{"formula": "amorphous SiO2 surface with an OH density of 4.1 nm⁻²", "case": "reaction O-H* + RuO4 → O-RuO3(OH)* at a full inhibitor layer of octylphosphonic acid (bound by OctPO3H2 + OH* → PC8H18O3* + H2O; 4.1 per nm²), less one molecule per cell,, 1.45 nm² cell", "xc": "optB88-vdW//r²SCAN+rVV10", "remark": "not checked against measurements; an unconfirmed saddle; one patch of a glass that a learned potential made; the reference layer relaxed to a lower form; the slab has a lower form", "transition-state energy referenced to the reactants at infinite separation [eV]": 0.89, "reaction barrier from the adsorbed state [eV]": 1.48, "shift of the transition-state energy by the inhibitor, inhibited less uninhibited surface, each at its best site [eV]": 0.36}
{"formula": "h-BN", "case": "substitutional arsenic impurity at the boron site (As_B)", "xc": "DFT-HSE06", "highest stable charge q [e]": 2, "lowest thermodynamically stable charge state [e]": -2}
{"formula": "gaseous PbCl4⁻", "case": "doublet, anion of: lead tetrachloride", "xc": "ωB97X-D3(BJ)", "Pb partial atomic charge (Hirshfeld) [e]": 0.41, "Hirshfeld charge on each Cl atom [e]": -0.35, "net Hirshfeld spin population at the Pb site": 0.22, "Hirshfeld spin population ρ_spin of each Cl": 0.19}
{"formula": "interstitial H in amorphous Ga-Zn oxide (Ga:Zn = 1:2)", "case": "mean over sites", "xc": "DD-PBE0 + transition-state theory with r²SCAN prefactors", "remark": "a learned potential made the glass; not checked against measurements; in r2SCAN it would probably ionise first at some sites; a larger cell would probably lower r2SCAN's barrier at some sites", "order of magnitude (log10) of the per-second rate of the lowest-barrier hop from H on metal to hydroxyl at 100 °C, charge -1": -4.4, "order of magnitude (log10) of the per-second rate of the lowest-barrier hop from H on metal to hydroxyl at 250 °C, charge -1": 0.6, "order of magnitude (log10) of the per-second rate of the lowest-barrier hop from H on metal to hydroxyl at 400 °C, charge -1": 3.5}
{"formula": "In-Ga-Zn oxide (amorphous, 4:2:3 metal atomic ratio)", "case": "H atom (of a hydroxyl; nearest O at 0.982 and 1.96 Å; its O has Zn at 1.98 Å (which has 4 O), In at 2.17 Å (5 O), In at 2.58 Å (5 O)) at interstitial H (charge +1; as a hydroxyl; nearest metals Zn at 2.5 Å, In at 2.6 Å, In at 2.9 Å, In at 3.1 Å and Ga at 3.2 Å)", "xc": "LAK on r²SCAN geometries", "remark": "such values missed their lab check, which had only other elements; a learned potential made the glass", "²H quadrupole coupling C_Q (eQV_zz/h) [MHz]": 0.244, "η (EFG)": 0.06}
{"formula": "A-La2O3", "case": "substitutional yttrium impurity at the lanthanum site (Y_La), net spin 0 μB at charge 0 and 1 μB at charge -1", "xc": "HISS", "remark": "such values missed their lab check", "E_rel (q = 0, from the q = -1 geometry) [eV]": 1.12, "Huang–Rhys factor in charge state 0, starting from the geometry of charge state -1": 37, "effective phonon energy ħΩ in charge state 0, along the 0/-1 configuration coordinate [meV]": 25, "effective phonon energy ħΩ in charge state -1, along the 0/-1 configuration coordinate [meV]": 23}
{"formula": "wurtzite AlN with Ca on 8.33% of the cation sites and Ti on 8.33% of the cation sites", "case": "(0001) film at +2% biaxial strain, one quasi-random Al40Ca4Ti4N48 cell, single domain", "xc": "DFT (LDA)", "remark": "not checked against measurements", "elastic stiffness C11 [GPa]": 307, "elastic stiffness C12 [GPa]": 125, "elastic stiffness C13 [GPa]": 120, "elastic stiffness C33 [GPa]": 229, "elastic stiffness C44 [GPa]": 108}
{"formula": "bare Mo(110) slab", "case": "C atom (in C4H12NSi; bonded to 3 H and N; one of 2 alike) of reacted SiMe3(NMe2) (split into C4H12NSi (on Mo) and CH3 (on Mo)), coverage 0.89 per nm²", "xc": "PBEsol ΔSCF on r²SCAN+rVV10 geometries", "remark": "its lab check passed, but had no case like this; other products may be lower", "binding energy of the C 1s photoemission line (zero at the Fermi level, calibrated using one measured line) [eV]": 285.55}
{"formula": "chd adsorbed on Ru(0001) precovered with 9.8 O per nm²", "case": "1.02 nm² cell, chd: 1,3-cyclohexadiene", "xc": "r²SCAN+rVV10//rev-vdW-DF2", "remark": "the same calculation in rev-vdW-DF2 missed its lab check on clean surfaces; the layer rearranges into a higher form than its reference, and a lower one may exist", "ΔE_ads (negative for stable adsorption) [eV]": -1.85, "change in adsorbate binding energy from the clean surface (positive = weakened, negative = strengthened) [eV]": 1.03}
{"formula": "•Si≡Si3 defect near the Si2N2O/Si(001) interface", "case": "1.0 Å into the Si from interface 2", "xc": "TASK", "remark": "one site in one model; the same calculation in HSE06 failed its lab check", "0/-1 trap level above the silicon valence band edge [eV]": 0.80}
{"formula": "gas-phase dissociative ionization e⁻ + ZrMeF3 → ZrF3⁺ + CH3 + 2 e⁻", "xc": "CCSD(T)//ωB97X-D3(BJ)", "remark": "not checked against measurements", "0 K thermochemical limit for the reaction [eV]": 11.08}
{"formula": "wurtzite AlN co-doped with Mg (8.33% of cation sites) and Hf (8.33% of cation sites)", "case": "stress-free, one quasi-random Al40Mg4Hf4N48 cell", "xc": "r²SCAN+rVV10", "mass density ρ [g/cm3]": 4.073, "effective polar phonon frequency perpendicular to the c axis [cm⁻¹]": 644, "effective frequency of polar phonons polarized along c [cm⁻¹]": 551}